{"formula": "dried amorphous SiO2, with strained, exposed Si and 1.4 free OH per nm²", "case": "reaction O-H* + Ru(tmm)(CO)3 → O-Ru(CO)3(tmm·H)* (Ru(tmm)(CO)3 = tricarbonyl(trimethylenemethane)ruthenium) at a full inhibitor layer of aniline (bound by aniline → C6H6N* + H*; 1.4 per nm²), 1.45 nm² cell", "xc": "r2SCAN+rVV10", "remark": "an unconfirmed saddle; one patch of a glass that a learned potential made; the slab has a lower form", "transition-state H–C distance (reacting atoms) [Å]": 1.86, "transition-state Ru–O distance (reacting atoms) [Å]": 2.73, "transition-state O–H distance (reacting atoms) [Å]": 0.99, "transition-state Ru–C distance (reacting atoms) [Å]": 3.17}
{"formula": "amorphous Si3N4, surface groups: 4.3 NH2/nm² + 4.3 NH/nm²", "case": "reaction N-H* + Ru(tmm)(CO)3 → N-Ru(CO)3(tmm·H)* (Ru(tmm)(CO)3 = tricarbonyl(trimethylenemethane)ruthenium) at a full inhibitor layer of methanesulfonic acid (bound by MeSO3H + NH2* → CH3SO3* + NH3; 3.4 per nm²), less one molecule per cell,, 1.16 nm² of surface per supercell", "xc": "r2SCAN+rVV10", "remark": "one patch of a glass that a learned potential made; the slab has a lower form", "transition-state H–C distance (reacting atoms) [Å]": 1.36, "transition-state Ru–N distance (reacting atoms) [Å]": 2.27, "transition-state N–H distance (reacting atoms) [Å]": 1.32, "transition-state Ru–C distance (reacting atoms) [Å]": 3.26}
{"formula": "amorphous TiO2 with 4.1 OH per nm²", "case": "reaction [C6H5N]H* + Ru(EtCp)2 → [C6H5N]Ru(EtCp)* + EtCpH (Ru(EtCp)2 = bis(ethylcyclopentadienyl)ruthenium) at a full inhibitor layer of aniline (bound by aniline + OH* → C6H6N* + H2O; 2.7 per nm²), less one molecule per cell,, 1.46 nm² cell", "xc": "r2SCAN+rVV10", "remark": "an unconfirmed saddle; one patch of a glass that a learned potential made", "transition-state H–C distance (reacting atoms) [Å]": 1.32, "transition-state Ru–N distance (reacting atoms) [Å]": 2.13, "transition-state N–H distance (reacting atoms) [Å]": 1.42, "reacting Ru-C distance at the transition state, shortest of 5 [Å]": 2.26, "largest of 5 reacting Ru–C interatomic distances at the saddle point [Å]": 3.14}
{"formula": "amorphous Al2O3 with 7.2 OH per nm²", "case": "reaction O-H* + AlMe2(OiPr) → O-AlMe(OiPr)* + CH4 (AlMe2(OiPr) = isopropoxodimethylaluminium) at a full inhibitor layer of acetic acid (bound by AcOH + OH* → C2H3O2* + H2O; 5.4 per nm²), less one molecule per cell,, 1.11 nm² cell", "xc": "r2SCAN+rVV10", "remark": "one patch of a glass that a learned potential made; the reference layer relaxed to a lower form; the slab has a lower form", "transition-state H–C distance (reacting atoms) [Å]": 1.44, "transition-state Al–O distance (reacting atoms) [Å]": 1.90, "transition-state O–H distance (reacting atoms) [Å]": 1.20, "transition-state Al–C distance (reacting atoms) [Å]": 2.06}
{"formula": "hydroxylated m-ZrO2(-111) slab carrying 4.5 bridging OH per nm²", "case": "reaction O-H* + Ru(EtCp)2 → O-Ru(EtCp)* + EtCpH (Ru(EtCp)2 = bis(ethylcyclopentadienyl)ruthenium) at a full inhibitor layer of ethanol (bound by EtOH + OH* → C2H5O* + H2O; 4.5 per nm²), less one molecule per cell,, 1.33 nm² of surface per supercell", "xc": "r2SCAN+rVV10", "transition-state H–C distance (reacting atoms) [Å]": 1.26, "transition-state Ru–O distance (reacting atoms) [Å]": 2.05, "transition-state O–H distance (reacting atoms) [Å]": 1.37, "reacting Ru-C distance at the transition state, shortest of 5 [Å]": 2.30, "largest of 5 reacting Ru–C interatomic distances at the saddle point [Å]": 3.06}
{"formula": "a-HfO2 with an OH site density of 6.7 sites/nm²", "case": "reaction O-H* + HfCpCl3 → O-HfCl3* + CpH (HfCpCl3 = trichloro(cyclopentadienyl)hafnium) at a full inhibitor layer of (dimethylamino)trimethylsilane (bound by SiMe3(NMe2) + H* → SiC3H9* + C2H7N; 2.5 per nm²), 1.19 nm² of surface per supercell", "xc": "r2SCAN+rVV10", "remark": "one patch of a glass that a learned potential made", "transition-state H–C distance (reacting atoms) [Å]": 1.36, "transition-state Hf–O distance (reacting atoms) [Å]": 2.19, "transition-state O–H distance (reacting atoms) [Å]": 1.32, "reacting Hf-C distance at the transition state, shortest of 5 [Å]": 2.60, "largest of 5 reacting Hf–C interatomic distances at the saddle point [Å]": 2.67}